DFT results

DFT-r2SCAN predicts that a CoW gate electrode on a-Al₂O₃ (remark: a learned potential made the glass) has a work function of the separated electrode of 4.370 eV and an unrelaxed Wad of 2.350 J m-2.
DFT-r2SCAN predicts that a largely disordered YZr gate electrode on a-Al₂O₃, with 2 interfacial O atoms per nm² (remark: a learned potential made the glass) has a work function of the separated electrode of 3.003 eV and an unrelaxed Wad of 4.282 J m-2.
DFT-r2SCAN predicts that a largely disordered Zr₃Ba gate electrode on a-HfO₂ (remark: a learned potential made the glass) has a work function of the separated electrode of 2.679 eV and an unrelaxed Wad of 3.341 J m-2.
DFT-r2SCAN predicts that a crystalline WZrN₂ gate electrode on a-Al₂O₃ (remark: a learned potential made the glass) has a work function of the separated electrode of 4.014 eV and an unrelaxed Wad of 1.384 J m-2.
DFT-r2SCAN predicts that crystalline CdMo on amorphous ZrO2 with 7 O/nm² between them (remark: a learned potential made the glass) has a work function of the separated electrode of 4.884 eV and an unrelaxed Wad of 2.215 J m-2.
DFT-r2SCAN gives an Au₃Ti gate electrode on a-Al₂O₃ (remark: a learned potential made the glass) a work function of the separated electrode of 4.217 eV and an unrelaxed Wad of 1.604 J m-2.
DFT-r2SCAN gives crystalline NbTiC2 on amorphous ZrO2 with 7 O/nm² between them (remark: a learned potential made the glass) a work function of the separated electrode of 5.299 eV.
DFT-r2SCAN gives a crystalline V₃WN₄ gate electrode on a-HfO₂, with 2 interfacial O atoms per nm² (remark: a learned potential made the glass) a work function of the separated electrode of 4.842 eV and an unrelaxed Wad of 2.977 J m-2.